DFT results

Formula & Symmetry & Case & measured & Theory & Remark & Result \\
\hline
ScHf4Ti & Amm2 & - & - & r²SCAN & - & density of states within about 0.4 eV of the Fermi level 0.828 states/eV per atom; highest zone-centre vibration of the computed cell 230.3 cm⁻¹; energy of mixing from ScTi5 and ScHf5 in the P-62m structure 16.50 meV/atom \\
iridium oxide (IrO$_2$) & P4$_2$/mnm & - & - & TPSS & - & density of states within about 0.4 eV of the Fermi level 0.471 states/eV per atom \\
TmZn$_2$ intermetallic & Imma & - & - & HSEsol & - & density of states within about 0.4 eV of the Fermi level 0.458 states/eV per atom; spin polarisation near the Fermi level -1.54 %; largest spin moment on one atom 2.017 μB \\
yttrium gold telluride (Y$_2$Au$_2$Te) & Amm2 & - & - & AM05 & - & density of states within about 0.4 eV of the Fermi level 0.828 states/eV per atom \\
barium gold gallium germanide (BaAu$_2$GaGe) & F222 & - & - & HSE12s & - & density of states within about 0.4 eV of the Fermi level 0.405 states/eV per atom \\
Ti$_3$C$_2$Ge & P6$_3$/mmc & +1.6% biaxial strain in the (0001) plane, other dimensions held & - & AM05 & - & density of states within about 0.4 eV of the Fermi level 0.330 states/eV per atom \\
AlPb$_3$ intermetallic & Pm$\bar{3}$m & - & - & PBEsol & doubtful & density of states within about 0.4 eV of the Fermi level 0.568 states/eV per atom; shear modulus (Hill average) 9.05 GPa; Young's modulus (Hill average) 25.53 GPa; Poisson's ratio (Hill average) 0.411; longitudinal speed of sound in a polycrystal 2.474 km/s; transverse speed of sound in a polycrystal 0.963 km/s \\
InSnBi intermetallic & F$\bar{4}$3m & - & - & r²SCAN & doubtful & density of states within about 0.4 eV of the Fermi level 0.434 states/eV per atom \\
BaPdSn$_3$ intermetallic & Fmm2 & - & - & PBEsol & - & density of states within about 0.4 eV of the Fermi level 0.386 states/eV per atom \\
TaCo$_2$Al$_2$ intermetallic & Fmmm & - & - & LDA & - & density of states within about 0.4 eV of the Fermi level 0.851 states/eV per atom; spin polarisation near the Fermi level -41.04 %; largest spin moment on one atom 1.305 μB \\
V & Im-3m & - & - & vdW-DF3-opt2 & - & density of states within about 0.4 eV of the Fermi level 1.662 states/eV per atom \\
Zr$_3$Sc$_3$Ru$_2$Rh$_4$ intermetallic & I4/mmm & - & - & HISS & - & density of states within about 0.4 eV of the Fermi level 0.303 states/eV per atom \\
Pt$_2$In intermetallic & P$\bar{1}$ & - & - & r²SCAN & - & density of states within about 0.4 eV of the Fermi level 0.363 states/eV per atom; highest zone-centre vibration of the computed cell 182.0 cm⁻¹ \\
Si$_3$P$_4$ & P6$_3$/m & - & - & PBEsol & doubtful & density of states within about 0.4 eV of the Fermi level 0.173 states/eV per atom \\
Pd$_4$Cu$_2$InSn intermetallic & Cmmm & - & - & LAK & - & density of states within about 0.4 eV of the Fermi level 0.307 states/eV per atom \\
Ti$_3$NbPd$_2$ intermetallic & P4/mmm & - & - & WC+SOC & - & density of states within about 0.4 eV of the Fermi level 1.275 states/eV per atom \\
Mn7S3Te4 & Imm2 & - & - & BLYP & not the ground state & density of states within about 0.4 eV of the Fermi level 0.613 states/eV per atom; spin polarisation near the Fermi level -63.38 %; largest spin moment on one atom 4.544 μB \\
TaVIr6Al4 & I4/mmm & - & - & vdW-DF-C09 & - & density of states within about 0.4 eV of the Fermi level 0.382 states/eV per atom \\
In$_3$Al$_4$P$_4$Bi$_3$ & R3m & - & - & PBEsol & - & density of states within about 0.4 eV of the Fermi level 0.330 states/eV per atom \\
lanthanum yttrium tantalum oxide (LaY$_4$Ta$_2$O$_{12}$) & Cm & - & - & PBEsol & doubtful: a missing or small moment may come from starting with too little spin, or none & density of states within about 0.4 eV of the Fermi level 0.074 states/eV per atom \\
CuAu-I-type MnPt & - & -0.8% uniaxial strain along [001] & unstrained MnPt (tetragonal, P4/mmm): ordered moment = 4.3 μB (for Mn, 290 K) & PBEsol & doubtful: the run may have ended in a false, metastable or unconverged electronic or spin state & density of states within about 0.4 eV of the Fermi level 0.629 states/eV per atom; highest zone-centre vibration of the computed cell 238.9 cm⁻¹; largest spin moment on one atom 3.502 μB \\
Ca2LaYZn2 & Pm & - & - & HSE06 & - & density of states within about 0.4 eV of the Fermi level 0.814 states/eV per atom; energy of mixing from CaLaZn and CaYZn in the I4mm structure 11.33 meV/atom \\
V$_4$Ni intermetallic & Fmmm & - & - & PBEsol & - & density of states within about 0.4 eV of the Fermi level 1.284 states/eV per atom; highest zone-centre vibration of the computed cell 304.2 cm⁻¹ \\
niobium molybdenum sulfide (Nb$_3$MoS$_8$) & R3m & - & - & r2SCAN+D3(BJ) & - & density of states within about 0.4 eV of the Fermi level 0.593 states/eV per atom; highest zone-centre vibration of the computed cell 399.9 cm⁻¹ \\